Calculated properties

Within r2SCAN+rVV10, monoclinic Sn3S13 (space group P21/m) is found to have a density ρ of 3.24 g cm⁻³, a formation energy ΔEcp relative to the most competing phases of 26 meV atom⁻¹ and a cohesion energy of 3.42 eV per atom.
UON (space group Pnma) was studied in r²SCAN, where its max. atomic moment equals 0.92 μB, its spontaneous magnetization equals 0.32 T and its E(lowest non-FM order) − E(FM) equals 18 meV per magnetic atom.
orthorhombic Rb2AgAsSe4 (space group Fddd) was studied in GGA-PBE, where its density ρ equals 4.02 g cm⁻³, its formation energy ΔEcp relative to the most competing phases equals 15 meV atom⁻¹ and its cohesion energy equals 2.78 eV per atom.
Within r²SCAN, Pd2PbBi (space group Cmc21) is found to have a formation energy per atom of -0.3 eV per atom.
Within r2SCAN+D4, trigonal Bi4GeTe7 (space group P-3m1) is found to have a density ρ of 7.36 g cm⁻³ and a formation energy ΔEcp relative to the most competing phases of 15 meV atom⁻¹. In the lab, it shows a density of 7.61 g/cm³ (hexagonal).
Within GGA-PBE, behoite (Be(OH)2) is found to have a magnetic moment per atom of 0.0 μB/atom.
Within r²SCAN, rhombohedral Na8La2O4(O2)3 (space group R3m) is found to have a magnetic moment per atom of 0.0 μB/atom.
Ca5Ti5Ge2F38 (space group P-1) was studied in r2SCAN+U, where its formation energy per atom equals -3.6 eV per atom.
Within RPBE against the same mixture, monoclinic SrSe7O15 (space group Pm) (compare: mixture) is found to have a RPBE reaction energy for formation from the competing phases of 12 meV atom⁻¹.
Within r²SCAN, tetragonal La4O5Te (space group I-4) is found to have a density ρ of 6.34 g cm⁻³, a formation energy ΔEcp relative to the most competing phases of 80 meV atom⁻¹ and a cohesion energy of 6.63 eV per atom.
Within r²SCAN, LuPb2 (space group Immm) is found to have a density ρ of 11.61 g cm⁻³, a cohesion energy of 3.53 eV per atom and a density of states at the Fermi level of 0.744 per eV per atom.
Within an optimally tuned hybrid (PBE-based), hexagonal Li3P7 (space group P63) is found to have a calculated Eg,dir − Eg,fund (OT hybrid functional) of 0.03 eV, a tuned amount of Fock exchange in the short range of 30.0 % and a WF spread Ω for the orbital used to tune the hybrid of 4.87 Å².